DFT results

Task: estimate the PET-MAD-S 1.6 (machine-learned potential) result for LaAl3S6 (R3).
Answer: isotropic shear modulus μ (Hill approximation) 32.60 GPa, VRH Young's modulus 85.80 GPa, highest zone-center phonon frequency of the computed cell 396.1 cm⁻¹, ν (Hill average) 0.316, isotropic aggregate V_P 5.883 km s⁻¹ and isotropic aggregate V_S 3.052 km s⁻¹

Q: What does HSE06 give for Sr2NH (P-3m1, #164)?
A: The isotropic shear modulus μ (Hill approximation) is 23.02 GPa, the VRH Young's modulus is 57.98 GPa, the elastic stiffness constant C11 is 100.3 GPa, the elastic stiffness constant C12 is 35.97 GPa, the elastic stiffness constant C13 is 2.23 GPa and the elastic stiffness constant C33 is 86.86 GPa.

Task: estimate the MACE-MPA-0 (machine-learned potential) result for FeZn2 (I41/amd, #141).
Answer: isotropic shear modulus μ (Hill approximation) 46.29 GPa, VRH Young's modulus 122.0 GPa, elastic stiffness constant C11 146.2 GPa, elastic stiffness constant C12 92.12 GPa, elastic stiffness constant C13 98.60 GPa and elastic stiffness constant C33 137.2 GPa

Q: What does PET-MAD-S 1.6+D3(BJ) (machine-learned potential) give for La2Ga2Te2SeS (Pm, #6)?
A: The isotropic shear modulus μ (Hill approximation) is 26.14 GPa, the VRH Young's modulus is 66.64 GPa, the highest zone-center phonon frequency of the computed cell is 209.2 cm⁻¹, the energy of mixing ΔE_mix (reference states: LaGaTeSe and LaGaTeS, both in space group Pm) is 2.067 meV/atom, the ν (Hill average) is 0.275 and the isotropic aggregate V_P is 3.725 km s⁻¹.

Q: What does PET-OMat-S (machine-learned potential) give for VCrMnSi (F-43m, #216)?
A: The isotropic shear modulus μ (Hill approximation) is 113.8 GPa, the VRH Young's modulus is 285.6 GPa, the elastic stiffness constant C11 is 307.2 GPa, the elastic stiffness constant C12 is 137.3 GPa, the elastic stiffness constant C44 is 138.4 GPa and the ν (Hill average) is 0.255.

Q: What does MACE-MPA-0 (machine-learned potential) give for AlInBi4Se8 (P2/m)?
A: The isotropic shear modulus μ (Hill approximation) is 13.08 GPa, the VRH Young's modulus is 33.06 GPa, the highest zone-center phonon frequency of the computed cell is 251.8 cm⁻¹, the ν (Hill average) is 0.264, the isotropic aggregate V_P is 2.447 km s⁻¹ and the isotropic aggregate V_S is 1.387 km s⁻¹.

Q: What does MACE-MPA-0 (machine-learned potential) give for BaHfV2O8 (P-3m1)?
A: The isotropic shear modulus μ (Hill approximation) is 29.98 GPa, the VRH Young's modulus is 78.49 GPa, the elastic stiffness constant C11 is 132.9 GPa, the elastic stiffness constant C12 is 65.77 GPa, the elastic stiffness constant C13 is 36.58 GPa and the elastic stiffness constant C33 is 92.64 GPa.

Q: What does PET-MAD-S 1.6 (machine-learned potential) give for Ti2Rh8ZnIn3Ga2 (I4/mmm)?
A: The isotropic shear modulus μ (Hill approximation) is 38.07 GPa, the VRH Young's modulus is 106.5 GPa, the highest zone-center phonon frequency of the computed cell is 253.6 cm⁻¹, the energy of mixing ΔE_mix (reference states: TiRh4Zn2Ga and TiRh4In2Ga, both in space group P4/mmm) is -1.660 meV/atom and the ν (Hill average) is 0.399.

Task: estimate the PBEsol result for PdAgF4 (P21/c, #14).
Answer: isotropic shear modulus μ (Hill approximation) 15.54 GPa, VRH Young's modulus 43.43 GPa, ν (Hill average) 0.397, isotropic aggregate V_P 4.034 km s⁻¹, isotropic aggregate V_S 1.666 km s⁻¹ and Debye temperature derived from elastic moduli 231.0 K

Task: estimate the PET-OMat-S (machine-learned potential) result for Y6Ag4AlGa (I4/mmm).
Answer: isotropic shear modulus μ (Hill approximation) 29.33 GPa, VRH Young's modulus 76.29 GPa, highest zone-center phonon frequency of the computed cell 251.4 cm⁻¹, energy of mixing ΔE_mix (reference states: Y3Ag2Al and Y3Ag2Ga, both in space group P4/mmm) 2.743 meV/atom, ν (Hill average) 0.300 and isotropic aggregate V_P 4.088 km s⁻¹

Q: What does PET-OMat-S (machine-learned potential) give for Ti8Ru6CuAg (Fmm2, #42)?
A: The isotropic shear modulus μ (Hill approximation) is 72.83 GPa, the VRH Young's modulus is 192.3 GPa, the highest zone-center phonon frequency of the computed cell is 315.8 cm⁻¹, the energy of mixing ΔE_mix (reference states: Ti4Ru3Cu and Ti4Ru3Ag, both in space group Fmmm) is 0.489 meV/atom, the ν (Hill average) is 0.321 and the isotropic aggregate V_P is 5.842 km s⁻¹.

Task: estimate the PET-MAD-S 1.6 (machine-learned potential) result for MgHg2Se2S (P1, #1).
Answer: isotropic shear modulus μ (Hill approximation) 14.73 GPa, VRH Young's modulus 40.18 GPa, highest zone-center phonon frequency of the computed cell 331.6 cm⁻¹, energy of mixing ΔE_mix (reference states: MgHg2S3 and MgHg2Se3, both in space group Cm) 0.380 meV/atom, ν (Hill average) 0.363 and isotropic aggregate V_P 3.320 km s⁻¹

Q: What does EAM (force field) give for NiPt3Ag2Cu2Al8 (Fmm2)?
A: The isotropic shear modulus μ (Hill approximation) is 42.02 GPa, the VRH Young's modulus is 111.2 GPa, the highest zone-center phonon frequency of the computed cell is 314.2 cm⁻¹, the energy of mixing ΔE_mix (reference states: Pt2AgCuAl4 and Ni2AgCuAl4, both in space group Pmm2) is -0.362 meV/atom, the ν (Hill average) is 0.323 and the isotropic aggregate V_P is 4.402 km s⁻¹.

Task: estimate the PET-OMAD-S (machine-learned potential) result for Pd8SbP2 (C2/m).
Answer: isotropic shear modulus μ (Hill approximation) 34.28 GPa, VRH Young's modulus 96.21 GPa, ν (Hill average) 0.403, isotropic aggregate V_P 4.513 km s⁻¹, isotropic aggregate V_S 1.816 km s⁻¹ and Debye temperature derived from elastic moduli 248.1 K

Q: What does PET-MAD-S 1.6 (machine-learned potential) give for TlInF3 (C2/m)?
A: The isotropic shear modulus μ (Hill approximation) is 11.54 GPa, the VRH Young's modulus is 30.60 GPa, the ν (Hill average) is 0.326, the isotropic aggregate V_P is 2.570 km s⁻¹, the isotropic aggregate V_S is 1.305 km s⁻¹ and the Debye temperature derived from elastic moduli is 164.8 K.

Task: estimate the PET-OMat-S (machine-learned potential) result for La3Co2Ni4 (C2/m).
Answer: isotropic shear modulus μ (Hill approximation) 30.01 GPa, VRH Young's modulus 80.60 GPa, ν (Hill average) 0.343, isotropic aggregate V_P 4.101 km s⁻¹, isotropic aggregate V_S 2.005 km s⁻¹ and Debye temperature derived from elastic moduli 251.2 K

Task: estimate the PET-OMat-S (machine-learned potential) result for Ti3CrRu4 (P4/mmm, #123).
Answer: isotropic shear modulus μ (Hill approximation) 103.7 GPa, VRH Young's modulus 265.9 GPa, elastic stiffness constant C11 356.4 GPa, elastic stiffness constant C12 126.5 GPa, elastic stiffness constant C13 125.0 GPa and elastic stiffness constant C33 364.4 GPa

Task: estimate the EAM (force field) result for Ag5Cu (P4/mmm).
Answer: isotropic shear modulus μ (Hill approximation) 32.85 GPa, VRH Young's modulus 89.63 GPa, elastic stiffness constant C11 167.2 GPa, elastic stiffness constant C12 67.33 GPa, elastic stiffness constant C13 98.63 GPa and elastic stiffness constant C33 126.8 GPa

Task: estimate the PBEsol result for CsHBr2 (I4/mcm).
Answer: isotropic shear modulus μ (Hill approximation) 4.93 GPa, VRH Young's modulus 12.88 GPa, elastic stiffness constant C11 17.25 GPa, elastic stiffness constant C12 10.05 GPa, elastic stiffness constant C13 7.77 GPa and elastic stiffness constant C33 15.15 GPa

Q: What does PET-OMat-S (machine-learned potential) give for ZnSnPSb (Cc, #9)?
A: The isotropic shear modulus μ (Hill approximation) is 27.99 GPa, the VRH Young's modulus is 70.53 GPa, the ν (Hill average) is 0.260, the isotropic aggregate V_P is 4.125 km s⁻¹, the isotropic aggregate V_S is 2.349 km s⁻¹ and the Debye temperature derived from elastic moduli is 257.3 K.

Q: What does PET-OMat-S (machine-learned potential) give for Ga3SiCN3 (Pm, #6)?
A: The isotropic shear modulus μ (Hill approximation) is 127.3 GPa, the VRH Young's modulus is 307.4 GPa, the ν (Hill average) is 0.207, the empirically estimated Vickers hardness is 19.22 GPa, the isotropic aggregate V_P is 8.043 km s⁻¹ and the isotropic aggregate V_S is 4.888 km s⁻¹.

Task: estimate the PBEsol result for Cs4TlCl5 (I4, #79).
Answer: isotropic shear modulus μ (Hill approximation) 6.48 GPa, VRH Young's modulus 16.95 GPa, elastic stiffness constant C11 31.26 GPa, elastic stiffness constant C12 9.22 GPa and elastic stiffness constant C13 5.39 GPa

Q: What does PET-OMAD-S (machine-learned potential) give for Sr2Au3Ga (Pmm2, #25)?
A: The isotropic shear modulus μ (Hill approximation) is 20.04 GPa, the VRH Young's modulus is 53.47 GPa, the ν (Hill average) is 0.334, the isotropic aggregate V_P is 2.912 km s⁻¹, the isotropic aggregate V_S is 1.453 km s⁻¹ and the Debye temperature derived from elastic moduli is 167.4 K.

Q: What does PET-MAD-S 1.6 (machine-learned potential) give for Pd5Pt3Si (Imm2)?
A: The isotropic shear modulus μ (Hill approximation) is 33.23 GPa, the VRH Young's modulus is 93.81 GPa, the highest zone-center phonon frequency of the computed cell is 222.8 cm⁻¹, the ν (Hill average) is 0.411, the isotropic aggregate V_P is 3.925 km s⁻¹ and the isotropic aggregate V_S is 1.523 km s⁻¹.

Q: What does Stillinger-Weber (force field) give for CdZn4S2Se3 (Imm2)?
A: The isotropic shear modulus μ (Hill approximation) is 33.57 GPa, the VRH Young's modulus is 87.15 GPa, the ν (Hill average) is 0.298, the isotropic aggregate V_P is 4.853 km s⁻¹, the isotropic aggregate V_S is 2.603 km s⁻¹ and the Debye temperature derived from elastic moduli is 306.0 K.

Q: What does r2SCAN give for LiYS2 (R-3m, #166)?
A: The isotropic shear modulus μ (Hill approximation) is 30.93 GPa, the VRH Young's modulus is 77.21 GPa, the ν (Hill average) is 0.248, the isotropic aggregate V_P is 5.329 km s⁻¹, the isotropic aggregate V_S is 3.084 km s⁻¹ and the Debye temperature derived from elastic moduli is 372.9 K.

Task: estimate the r2SCAN result for CoCu3Al5 (I-4m2) (remark: doubtful).
Answer: isotropic shear modulus μ (Hill approximation) 39.36 GPa, VRH Young's modulus 104.9 GPa, elastic stiffness constant C11 151.5 GPa, elastic stiffness constant C12 83.19 GPa, elastic stiffness constant C13 80.32 GPa and elastic stiffness constant C33 150.6 GPa

Task: estimate the PET-OMat-S (machine-learned potential) result for Ag4Al3GaTe8 (Cm, #8).
Answer: isotropic shear modulus μ (Hill approximation) 13.05 GPa, VRH Young's modulus 35.08 GPa, highest zone-center phonon frequency of the computed cell 330.4 cm⁻¹, energy of mixing ΔE_mix (reference states: AgAlTe2 and AgGaTe2, both in space group Pmn21) -0.661 meV/atom, ν (Hill average) 0.345 and isotropic aggregate V_P 3.251 km s⁻¹

Q: What does HSE06 give for Ba2AuSb (Fm-3m)?
A: The isotropic shear modulus μ (Hill approximation) is 19.04 GPa, the VRH Young's modulus is 47.83 GPa, the elastic stiffness constant C11 is 66.59 GPa, the elastic stiffness constant C12 is 15.77 GPa, the elastic stiffness constant C44 is 15.66 GPa and the ν (Hill average) is 0.256.

Q: What does PET-OMat-S (machine-learned potential) give for CoCuInBi (Pmn21, #31)?
A: The isotropic shear modulus μ (Hill approximation) is 26.95 GPa, the VRH Young's modulus is 72.70 GPa, the ν (Hill average) is 0.349, the isotropic aggregate V_P is 3.387 km s⁻¹, the isotropic aggregate V_S is 1.633 km s⁻¹ and the Debye temperature derived from elastic moduli is 207.3 K.

Q: What does MEAM (force field) give for FePt4 (I4/m, #87)?
A: The isotropic shear modulus μ (Hill approximation) is 70.80 GPa, the VRH Young's modulus is 195.3 GPa, the elastic stiffness constant C11 is 348.9 GPa, the elastic stiffness constant C12 is 217.8 GPa, the elastic stiffness constant C13 is 240.8 GPa and the elastic stiffness constant C33 is 326.2 GPa.

Q: What does PET-OMat-S (machine-learned potential) give for K3Ag3As2 (R-3m, #166)?
A: The isotropic shear modulus μ (Hill approximation) is 8.53 GPa, the VRH Young's modulus is 22.70 GPa, the elastic stiffness constant C11 is 37.01 GPa, the elastic stiffness constant C12 is 10.19 GPa, the elastic stiffness constant C13 is 16.33 GPa and the elastic stiffness constant C33 is 43.01 GPa.